DFT results

otherwise saturated H/Si(110) surface, reaction AsH2* + H* → AsH* + H2(g) (elimination from an adsorbed fragment; the group's H leaves with the other site's H) at two bonded surface atoms (Si-AsH2 and Si-H), 1.25 nm² cell by HSE06-D3(BJ)//r²SCAN+rVV10 (remark: not checked against measurements; the path's product lies well above the lowest) -> energy of the separated products relative to the initial state 2.08 eV, reaction energy (to the adsorbed products, before desorption) 2.04 eV, desorption energy of the gaseous byproduct 0.04 eV
CHCH2OH(ads) → CCH2OH(ads) + H(ads) on the Co(0001) surface by r²SCAN+rVV10//rev-vdW-DF2 (remark: not checked against measurements) -> ΔE_rxn (species adsorbed separately) -0.10 eV
reaction Ti(CH3CH(CH3)O)3* → Ti(CH3CH(CH3)O)2* + CH3CH(CH3)O* on Si-terminated C54-TiSi2(111) by optB88-vdW//rev-vdW-DF2 (remark: this method puts whole depositions too far uphill) -> ΔE_rxn (species adsorbed separately) 0.51 eV
SiH(CH3)3(ads) → SiH(CH3)2(ads) + CH3(ads) on Ir(111) by r²SCAN+rVV10//rev-vdW-DF2 (remark: not checked against measurements) -> ΔE_rxn (species adsorbed separately) -1.01 eV
*C2H4 → *CH2CH + *H on t-WSi2(112) (tetragonal phase, Si-terminated) by RPBE//rev-vdW-DF2 (remark: not checked against measurements) -> ΔE_rxn (species adsorbed separately) 0.17 eV
the reaction TiCl4* + AlI2* → AlClI2* + TiCl3* on Al-terminated γ-TiAl(110) by RPBE//rev-vdW-DF2 (remark: this method puts whole depositions too far uphill; may include the slab's own magnetism) -> ΔE_rxn (species adsorbed separately) 0.29 eV
reaction of adsorbed Ru(CH2CHCHCH2) with adsorbed O to give adsorbed Ru and adsorbed CH2CHCHCH2O on the (0001) surface of ruthenium by rev-vdW-DF2 (remark: this method puts whole depositions too far uphill) -> ΔE_rxn (species adsorbed separately) 0.82 eV
the reaction Rh(CH2CHCH)(CO)2* → Rh(CO)2* + CH2CHCH* on Rh(111) by optB88-vdW//rev-vdW-DF2 (remark: this method puts whole depositions too far uphill) -> ΔE_rxn (species adsorbed separately) 0.12 eV
a-SiN:H ([H] = 20 at.%, cell composition Si44N62H26), reaction Si-H + H2S → Si-SH + H2 of one molecule with one Si-H bond, at one 1.48 Å bond picked for a low product, with the attacked Si bonded to 1 H and 3 N, and the leaving H to 1 Si by r²SCAN+rVV10 (remark: this method missed its lab check on reaction energies; the glass is a bond-switching model) -> reaction energy ΔE (from the isolated molecule and bare glass, byproduct released as gas, negative if favorable) -0.95 eV
H-covered Si(001)-2×1, reaction H* + H* → H2(g) (recombinative desorption) at neighbouring atoms of two dimers in one row (Ge-H and Ge-H), 2.36 nm² cell by rev-vdW-DF2//r²SCAN+rVV10 (remark: not checked against measurements) -> reaction energy including product desorption 1.54 eV, reaction energy to the adsorbed products, before desorption 1.46 eV, desorption energy E_des (gaseous product) 0.08 eV
conversion of an adsorbed C6 ring into an adsorbed C6 chain on the Al termination of Al3Ta(110), chain-C6: a chain of bare carbon atoms, ring-C6: a ring of bare carbon atoms by rev-vdW-DF2 (remark: not checked against measurements) -> ΔE_rxn (species adsorbed separately) -0.74 eV
AlFI2(a) → AlI2(a) + F(a) on RhAl(110)-Al/Rh by RPBE//rev-vdW-DF2 (remark: this method puts whole depositions too far uphill; a bond is so stretched that an adsorbate may be little more than its pieces; a pose with a barely broken bond is lower) -> ΔE_rxn (species adsorbed separately) 0.93 eV
otherwise H-covered Si0.75Ge0.25(001)-2×1, strained to the lattice of Si (−1.0%), reaction Cl* + H* → HCl(g) (recombinative desorption) at neighbouring atoms of two dimers in one row (Si-Cl and Si-H), 2.36 nm² cell by r²SCAN+rVV10 (remark: not checked against measurements; one random arrangement of the alloy) -> reaction energy including product desorption 3.20 eV
the reaction Al(Me-amd)I2* → AlI2* + Me-amd* on Al/Ir-terminated IrAl(110), Me-amd: N,N'-dimethylacetamidinate by r²SCAN+rVV10//rev-vdW-DF2 (remark: this method puts whole depositions too far uphill; an adsorbate has partly split) -> ΔE_rxn (species adsorbed separately) 0.20 eV
reaction Ni(CH2CHCH2)(Cp)* + H* → Ni(Cp)* + CH3CHCH2* on Si-terminated NiSi2(111) by RPBE//rev-vdW-DF2 (remark: this method puts whole depositions too far uphill) -> ΔE_rxn (species adsorbed separately) -1.31 eV
C2H5(ads) → CH3(ads) + CH2(ads) on mixed-terminated (Al/Sc) Al3Sc(111) by optB88-vdW//rev-vdW-DF2 (remark: not checked against measurements) -> ΔE_rxn (species adsorbed separately) -0.30 eV